DFT results

When C$_5$H$_3$I$_2$N [Fmm2] (P = 3 GPa) is calculated with r²SCAN+D3(BJ), the calculated band gap is 2.83 eV.

We ran r2SCAN on Rb$_4$Te$_3$Se [Pm] ((001)-plane biaxial strain: -3%) and found that its volume is 37.4 Å³/atom.

When Ta$_4$SnC$_2$Te [P-6m2] is calculated with PET-MAD-S 1.6 (machine-learned potential), the volume is 16.0 Å³/atom.

We ran LMBJ on As$_2$SO$_2$ [C2] and found that its electron effective mass is 1.01 m_e.